compound & symmetry & case & functional & remark & result \\
\hline
gas-phase reaction Ir(acac)(cod) → Ir(CH3)(cod) + CH3C(O)CHCO & - & acac: acetylacetonate, cod: 1,5-cyclooctadiene & transition-state theory on ωB97M-V//PBE0-D3(BJ) with Lindemann falloff & this method missed its lab check on main-group rates; the saddle lies below the separated products; a bond opens before this saddle, over an unknown barrier & log10 of an upper bound on the rate constant in s⁻¹ (300 °C, in 100 Pa of N2) -7.2 \\
a single N adatom on bare GaN(10-10) & - & - & transition-state theory on rev-vdW-DF2 with r2SCAN+rVV10's prefactor & the same calculation in r2SCAN+rVV10 missed its lab check on barriers; the adatom is metastable, as it's lower once it enters or rearranges the surface & rate per path of hopping in the easiest direction (25 °C) 2.5e-23 s⁻¹; rate per path of hopping in the easiest direction (100 °C) 4.3e-16 s⁻¹; rate per path of hopping in the easiest direction (250 °C) 7.7e-08 s⁻¹; rate per path of hopping in the easiest direction (400 °C) 0.0030 s⁻¹ \\
baddeleyite-type hafnia & - & complex of a magnesium dopant on a hafnium site and hydrogen in an interstitial position (Mg$_{\mathrm{Hf}}$–H$_{\mathrm{i}}$), charge -1 & r²SCAN & such values missed their lab check, which had only other elements & initial-state Hf 4f binding-energy shift from the perfect crystal (one atom 2.9 Å from the defect's centre) -0.32 eV; initial-state Hf 4f binding-energy shift from the perfect crystal (one atom 3.1 Å from the defect's centre) -0.10 eV; initial-state Hf 4f binding-energy shift from the perfect crystal (one atom 3.3 Å from the defect's centre) -0.09 eV; initial-state Hf 4f binding-energy shift from the perfect crystal (one atom 3.6 Å from the defect's centre) -0.37 eV \\
gas-phase dissociation GeH3(OSiMe3) → GeH2(OSiMe3) + H & - & - & r2SCAN-D4//ωB97X-D3(BJ) & not checked against measurements & bond dissociation energy at 0 K 3.39 eV \\
the gas-phase dissociation Te(OMe)2 → Te(OMe) + OCH3 & - & - & r2SCAN-D4//ωB97X-D3(BJ) & not checked against measurements & bond dissociation energy at 0 K 2.16 eV \\
gas-phase dissociative ionization e⁻ + TiEtCl3 → TiCl3 + C2H5⁺ + 2 e⁻ & - & - & PBE0-D3(BJ)//ωB97X-D3(BJ) & not checked against measurements & thermochemical threshold energy at 0 K 10.20 eV \\
β-Si$_{3}$N$_{4}$(0001) (6.0 NH$_{2}$/nm², 6.0 NH/nm²) & - & Cl atom (in BCl2; bonded to B; one of 2 alike) of the adsorbed product of the step N-H* + BCl3 → N-BCl2* + HCl, coverage 0.67 per nm² & PBEsol ΔSCF on r2SCAN+rVV10 geometries & its lab check passed, but had no case like this; the product may have lower forms & core-level Cl 2p3/2 binding energy (from the vacuum level of the adsorbate-free surface, calibrated to one measured line) 204.14 eV \\
clean (110) facet of W & - & reaction Mo(PhEt)2 → C16H19Mo* + H* (by C-H scission; Mo(PhEt)2 = bis(ethylbenzene)molybdenum) at a full inhibitor layer of butylphosphonic acid (bound by BuPO3H2 → PC4H10O3* + ½ H2; 5.4 per nm²), less one molecule per cell,, 1.48 nm² cell, gas at 10 Pa & transition-state theory on optB88-vdW//r2SCAN+rVV10 & not checked against measurements; an unconfirmed saddle; assumes that the H is carried off; the reference layer relaxed to a lower form; with estimated vibrations & log10 of the net rate per site in s⁻¹, ignoring competing reactions (150 °C) -18.9; log10 of the net rate per site in s⁻¹, ignoring competing reactions (250 °C) -15.9; log10 of the net rate per site in s⁻¹, ignoring competing reactions (350 °C) -13.8 \\
SiH2(NHtBu)2 adsorbed on Ru(0001), with a full layer of H in fcc hollows & - & coverage 0.63 per nm², intact & r2SCAN+rVV10 & at best metastable, as a reacted form is lower in r2SCAN+rVV10 & shortest bond from adsorbate Si to surface Ru 2.45 Å; shortest bond from adsorbate H to surface Ru 1.65 Å; largest change in Si-H bond length on adsorption 0.229 Å; largest change in C-N bond length on adsorption 0.012 Å \\
Sr-Ge co-doped wurtzite AlN with 12.5% Sr and 12.5% Ge on the cation sites & - & stress-free, one quasi-random Al36Sr6Ge6N48 cell & r2SCAN+rVV10 & - & effective coordination number of Al 3.8; mean bond length of Al 1.902 Å; effective coordination number of Ge 3.9; mean bond length of Ge 1.890 Å; effective coordination number of Sr 4.2; mean bond length of Sr 2.373 Å \\
interstitial F in amorphous InGaZnO4 & - & at a site where it rests at charge -1 as a fluoride ion, with F bonded to In at 2.10 Å, In at 2.23 Å, Fermi level at the conduction band minimum, against ½F2 & DD-PBE0 & a learned potential made the glass; not checked against measurements; one site in one model & formation energy (charge -1) -3.57 eV \\
bixbyite indium(III) oxide & - & complex of a nitrogen dopant on an oxygen site and a silicon dopant on an indium site (N$_{\mathrm{O}}$–Si$_{\mathrm{In}}$), charge +3, C1 symmetry, local vibrational mode: the highest of 6, mainly a stretch of O-N & r²SCAN & its lab check passed, but had no case like this & isotope shift of the harmonic wavenumber (¹⁵N in place of ¹⁴N at the defect's N) -19.4 cm-1; isotope shift of the harmonic wavenumber (¹⁸O in place of ¹⁶O at an O 1.37 Å from the defect's N) -26.4 cm-1 \\
Mg at the Σ3 (112)[1-10] symmetric tilt grain boundary in bcc Mo & - & substituting for Mo 1.4 Å from the boundary plane, one solute atom per 0.73 nm² & r²SCAN & this method missed its lab check & segregation energy from a substitutional site in bulk Mo (negative if bound) -0.02 eV \\
amorphous Ga-Zn-O with Ga:Zn = 1:1 & - & O atom (bonded to 2 Ga and 1 Zn; 3.92 Å from the defect) at interstitial H (charge -1; as a hydroxyl; nearest metals Zn at 2.3 Å, Ga at 2.3 Å, Ga at 2.5 Å, Ga at 3.2 Å and Zn at 3.3 Å) & LAK on r2SCAN geometries & such values missed their lab check; a learned potential made the glass; it may ionize in a larger cell; metals trap two of the electrons, and in HSE06 such forms are almost never as stable as charge +1; includes a lasting rearrangement of the glass; the sign means little, as η is near 1 & quadrupole coupling C_Q of ¹⁷O -4.62 MHz \\
gaseous Ga(GeH3)Cl2⁺ & - & doublet, cation of: dichloro(germyl)gallium & ωB97X-D3(BJ) & - & Ga-Ge distance 2.710 Å; Ga-Cl distance (center to ligand) 2.069 Å; Cl-Ga-Cl angle 144 degrees; smallest Cl-Ga-Ge angle 107 degrees; largest Cl-Ga-Ge angle 109 degrees \\
aqueous oxidation of the Si-Si bond of SiH3-SiH3 (a cluster model of silicon) by peracetic acid & - & 3 further explicit waters, etchant at 1 mol/L, one-step oxidation & LC-ωPBE-D3(BJ)/SMD//B3LYP-D4 & this method missed its lab check; the change with temperature is unreliable & log10 of the Eyring rate per bond in s⁻¹ (80 °C, 1 mol/L of etchant) -8.6 \\
2H-MoS$_{2}$ (P63/mmc) doped on the S site to P/(P + S) = 6.25% (2.3×10²¹ cm⁻³) & - & bulk layered crystal, periodic array of neutral dopants, at the undoped r2SCAN+rVV10 lattice, no spin-orbit coupling & TASK on r2SCAN+rVV10 geometries & not checked against measurements & shift on doping of the lowest level into which the valence band edge splits -0.640 eV; spectral weight of the lowest level into which the valence band edge splits 14 %; shift on doping of the second-lowest level into which the valence band edge splits 0.333 eV; spectral weight of the second-lowest level into which the valence band edge splits 81 % \\
densified a-SiO$_{2}$ & - & one H2O molecule & PBE0-D3(BJ) on r2SCAN+rVV10 geometries & not checked against measurements; the glass is a bond-switching model; in some cells a lower path may be missing & barrier to permeation (highest point of the easiest path through the glass, relative to the free gas, median over 5 cells) 0.81 eV; barrier to diffusion (highest point of the easiest path through the glass, relative to the lowest site, median over 5 cells) 1.16 eV \\
gaseous SnBr & - & - & ωB97M-V//PBE0-D3(BJ) & spin-orbit coupling is treated only roughly & ground-state spin multiplicity 2 \\
free pair of neutral manganese and iron atoms & - & lowest electronic state found, head-on collision, by centre-of-mass energy & scalar-relativistic CCSD(T) & not checked against measurements & distance of closest approach (at 1 eV) 2.016 Å; distance of closest approach (at 30 eV) 1.112 Å; distance of closest approach (at 100 eV) 0.895 Å; distance of closest approach (at 300 eV) 0.698 Å; distance of closest approach (at 1000 eV) 0.512 Å; distance of closest approach (at 3000 eV) 0.355 Å \\
4H-silicon carbide & P6$_{3}$mc & gold in an interstitial position (Au$_{\mathrm{i}}$) & r2SCAN with HSE06 band edges & a lower state may be missing & lowest stable charge -1 e \\
interstitial N at the coincidence interface of Al3Sc(111) with Si-terminated 3C-SiC(111) & - & one solute atom per 1.16 nm², matched at 4:13 surface cells, rotated by 13.9°, SiC strained by 4.1% and 4.1% & GGA-PBEsol & not checked against measurements; an idealized interface, with no sites tried inside the SiC & segregation energy from an interstitial site in bulk Al3Sc (negative if bound) (most stable site) -1.45 eV \\
amorphous Ga-Zn-O with Ga:Zn = 1:5 & - & 12 Ga atoms, defect-free, quenched sample 2 & r²SCAN & not checked against measurements; a learned potential made the glass & standard deviation over atoms of the initial-state Ga 1s shift 0.22 eV; lowest initial-state Ga 1s binding-energy shift (relative to their mean) -0.43 eV; highest initial-state Ga 1s binding-energy shift (relative to their mean) 0.41 eV \\
P42/nmc tetragonal Hf$_{0.5}$Zr$_{0.5}$O$_{2}$ containing 12.5% lutetium and 12.5% tantalum on the metal sites & - & stress-free, one quasi-random Hf12Zr12Lu4Ta4O64 cell & r²SCAN & the same calculation in r2SCAN+rVV10 missed its lab check & energy relative to the polar Pca21 phase 20.6 meV per formula unit \\
the aqueous cleavage of the Si-Si bond of Si(SiH3)(OH)2-SiH3 (a cluster model of silicon) by NH2O⁻ & - & 3 further explicit waters, etchant at 1 mol/L, associative path & PBE0-D3(BJ)/SMD//B3LYP-D4 & this method missed its lab check & Gibbs energy of the product complex relative to the separated reactants (25 °C) -96.8 kJ/mol \\
the gas-phase dissociative ionization e⁻ + Si(nPr)Cl2 → SiCl2 + nPr⁺ (rearranged) + 2 e⁻ & - & - & PBE0-D3(BJ)//ωB97X-D3(BJ) & not checked against measurements & thermochemical threshold energy at 0 K 9.23 eV \\
bare Ir(111) & - & O atom (in MoO2; bonded to Mo, and to Ir of the surface) of the adsorbed product of the step MoO2Cl* → MoO2* + Cl* (earlier: MoO2Cl2 dissociates at its bond to Cl), coverage 0.98 per nm² & r2SCAN+rVV10 & the product may have lower forms & bond length O-Mo 1.81 Å; bond length O-Ir (to the surface) 2.10 Å; height above the adsorbate-free surface's top heavy atom 2.1 Å \\
isolated slab with 8 metal-atom layers built from bulk ferroelectric Pca21 ZrO$_{2}$ in the (011) orientation & - & polar axis c, 1×2 cell, with 1 × (F⁻ added on the positive face and O replaced by F on the negative face) per 76 Å² cell & r2SCAN on r2SCAN+rVV10 geometries & not checked against measurements & energy of the crystal that it was cut from relative to the bulk monoclinic (P21/c) phase 50.0 meV per cation \\
Heusler SnNi$_{2}$Sc & - & r2SCAN structure & r2SCAN + Boltzmann transport with a constant relaxation time & this method missed its lab check on Hall coefficients for a constant mean free path & ordinary weak-field Hall coefficient at 295 K (negative if electron-like) 3.42 ×10⁻¹⁰ m³/C \\
GaP (gallium phosphide) & - & ruthenium dopant on a gallium site (Ru$_{\mathrm{Ga}}$), net spin 1 μB at charge 0 and 2 μB at charge -1 & DD-r2SCAN & the spin is unsure; from an extrapolated curve; such barriers missed their lab check, and real ones can be far lower & classical capture barrier from the configuration-coordinate curves (electron capture at charge 0) 0.79 eV; classical capture barrier from the configuration-coordinate curves (hole capture at charge -1) 2.19 eV \\
α-aluminum oxide & - & complex of a chlorine dopant on an oxygen site and an oxygen vacancy defect (Cl$_{\mathrm{O}}$–Vac$_{\mathrm{O}}$), in its lowest form at each charge & DD-r2SCAN & not checked against measurements & relaxation volume (charge 0) 13.6 Å³ \\
V2N & P-31m & dissolved Co, rich limits set by the pure elements or spontaneous vacancies, ignoring other compounds & optB86b-vdW on r2SCAN geometries & the same calculation in r2SCAN missed its lab check; this route is in doubt & equilibrium activation energy of diffusion by V vacancies, from its most stable site (V-rich) 5.04 eV; equilibrium activation energy of diffusion by V vacancies, from its most stable site (N-rich) 3.40 eV \\